Crystal; Symmetry; Functional; Result
monoclinic Ag₂AuGa₈; C2/m, monoclinic; DFT (r2SCAN); "unscreened intraband plasma energy 6.12 eV; minimum unscreened ħω_p over polarizations 5.14 eV; lowest plasmon excitation energy 12.97 eV; quasi-static Q_LSPR (−ε1/ε2) at 633 nm 0.85; solar-weighted absorptance of an optically thick sample 21 %; T_vis of a 10 nm film 13 %"
monoclinic Ba₆Te₅S; C2/m, monoclinic; r²SCAN+rVV10; "effective hole mass 15° away from the [101̄] direction 0.70 mₑ; b-axis hole effective mass 0.73 mₑ; effective hole mass 15° away from the [101] direction 0.74 mₑ"
tetragonal Mg₃Cu₅; P4/mmm, tetragonal; DFT (r2SCAN); atomic volume 14.2 Å³ per atom
orthorhombic CaPd₄B; Pnma, orthorhombic; DFT (r2SCAN); "avg. Bader charge (Ca) 1.44 e; avg. Bader charge (Pd) -0.42 e; avg. Bader charge (B) 0.23 e"
monoclinic SrLa₂WO₇; P2₁/c, monoclinic; r²SCAN + spin-orbit coupling; "valence-band spin-splitting energy 0.00 meV; valence-band linear Rashba/Dresselhaus spin-splitting coefficient 0.00 eV Å; spin splitting of the conduction band 0.00 meV; spin-splitting parameter α of the conduction band 0.00 eV Å"
tetragonal La₂MgPt₄Sb₃; P4̄m2, tetragonal; DFT (r2SCAN); N(EF) including spin-orbit coupling 0.48 per eV per atom
orthorhombic nickel monophosphide; Cmc2₁, orthorhombic; DFT (r2SCAN); "C44 101 GPa; C55 65.8 GPa; C66 88.4 GPa"
orthorhombic Li₇N₂Br; Cmmm, orthorhombic; DFT (r2SCAN); E_form -0.71 eV per atom
Sr2MnNpO6; P21/c; r²SCAN+U; atomic volume 14.0 Å³ per atom
monoclinic Li₂Co(CO₃)₂·4H₂O; C2/c, monoclinic; r²SCAN+U+rVV10; "occupation n_2p per O atom 4.9; O 2p-band center vs. VBM (occupied states) -3.89 eV"
monoclinic Ca₃Mg₇In₄; C2/m, monoclinic; DFT (r2SCAN); "real part of the relative permittivity at 633 nm -9.5; Im(ε) at 633 nm 20"
rhombohedral CaAu₂Zn₂Ga₂; R3̄m, rhombohedral; DFT (r2SCAN); "Drude plasma energy ħΩ_p 6.03 eV; rms Fermi velocity ⟨v_F²⟩^(1/2) 9.36 ×10⁵ m/s; bulk resistivity × electron mean free path 13.2 ×10⁻¹⁶ Ω m²; ħω_p,min 4.48 eV; maximum plasma frequency 6.67 eV; ρ × λ (best axis) 11.2 ×10⁻¹⁶ Ω m²"
orthorhombic CaLaCuTeSe₂; Cmcm, orthorhombic; r²SCAN+rVV10; CBM effective mass 0.78 mₑ
rhombohedral CaSc₂MgZn₄; R3̄m, rhombohedral; DFT (r2SCAN); "occupation n_3d per Sc atom 2.3; occupied Sc 3d band centre relative to EF -1.48 eV; occupation n_3d per Zn atom 10; occupied Zn 3d band centre relative to EF -7.33 eV"
orthorhombic Nb₄Mo₃Re; Pmmm, orthorhombic; DFT (r2SCAN); "Vzz at the Re nucleus 4.01 ×10²¹ V/m²; asymmetry parameter of the electric field gradient at Re 0.21; magnitude of the Re quadrupole coupling constant 188 MHz; highest-frequency Re NQR line 56.0 MHz"
trigonal Pu₂H₂I₃Br; P3m1, trigonal; r²SCAN+rVV10; "average Bader volume per Pu atom 20.1 Å^3; average Bader volume per H atom 7.7 Å^3; average Bader volume per I atom 40.9 Å^3; average Bader volume per Br atom 34.5 Å^3"
orthorhombic YNbO₂(SeO₃)₂; Cmce, orthorhombic; DFT (r2SCAN); "average Bader volume per Y atom 12.0 Å^3; average Bader volume per Nb atom 9.3 Å^3; average Bader volume per Se atom 14.6 Å^3; average Bader volume per O atom 14.0 Å^3"
Y3MgFe8; R3m; DFT (r2SCAN); "Y 4d projected DOS at the Fermi level (states/eV per Y atom) 0.45; Fe 3d projected DOS at the Fermi level (states/eV per Fe atom) 0.58"
trigonal Tl₃Mn₂PdCl₉; P3̄m1, trigonal; r²SCAN+U+rVV10; "occupation n_6s per Tl atom 2.0; Tl 6s-band center vs. VBM (occupied states) -3.38 eV; occupation n_6p per Tl atom 0.7; occupation n_3d per Mn atom 5.2; Mn 3d-band center vs. VBM (occupied states) -2.90 eV; occupation n_4d per Pd atom 8.7"
orthorhombic ScZnSi; Pnma, orthorhombic; DFT (r2SCAN); computed band gap 0.00 eV
hexagonal YAgSn; P6₃mc, hexagonal; DFT (r2SCAN); DOS at the Fermi level 0.13 per eV per atom
monoclinic Sr₂NiIn₂; C2/m, monoclinic; DFT (r2SCAN); "Vzz at the Ni nucleus -0.81 ×10²¹ V/m²; asymmetry parameter of the electric field gradient at Ni 0.77; magnitude of the Ni quadrupole coupling constant 3.17 MHz; highest-frequency Ni NQR line 1.74 MHz"
La(SeO3)2; C2/c; hybrid DFT (HSE06); largest magnitude of the magnetisation integrated over one O-centred atomic sphere 0.20 Bohr magnetons
orthorhombic Sc₄PtGaO; Cmcm, orthorhombic; DFT (r2SCAN); N(EF) including spin-orbit coupling 0.62 per eV per atom